Computed values

compound	space group	system	theory	average nearest-neighbor distance [angstrom]	⟨d⟩ from the Al site to its 12 NNs [angstrom]
tetragonal AlLa3Y2	P4/mmm	cell parameters taken from MgLa3Y2	PBEsol	3.427	3.379